First-principles data

Formula & System & Theory & Remark & Result \\
\hline
SiH3(NMe2) adsorbed on Ge(100)-(2×1), with one H on each dimer atom & associative (non-dissociative) adsorption at 0.78 nm⁻² & HSE06-D3//r2SCAN+rVV10 & not checked against measurements & E_ads (negative for stable adsorption) -0.50 eV \\
Rh(CH2CHCH2)(CO)2 on Al/Rh-terminated RhAl(110) & - & rev-vdW-DF2 & this method missed its lab check & adsorption energy (negative values indicate binding) -2.96 eV; formation energy w.r.t. Rh(s) + CH4(g) + H2O(g) + H2(g) 4.72 eV \\